{"compound": "monoclinic Tl4TiSnO6", "space_group": "P21/m", "system": "temperature: 300", "method": "Boltzmann equation in r²SCAN+U", "isotropically averaged lattice contribution to the thermal conductivity at 300 K (DFT+U, r2SCAN functional) [W m-1 K-1]": 0.90, "r2SCAN+U BTE phonon thermal conductivity κph in the direction of poorest heat conduction at 300 K [W m-1 K-1]": 0.62, "lattice thermal conductivity anisotropy κ_max/κ_min at 300 K (r2SCAN+U, BTE)": 2.16, "r2SCAN+U BTE mode-averaged phonon linewidth normalized by frequency at 300 K [%]": 5.98, "relative contribution of phonon coherences to the lattice thermal conductivity at 300 K (BTE, r2SCAN+U) [%]": 27.99}
{"compound": "tetragonal Li2HfPt2Au", "space_group": "P4/mmm", "method": "r2SCAN meta-GGA", "shear modulus μ [GPa]": 47.8, "tensile modulus [GPa]": 127}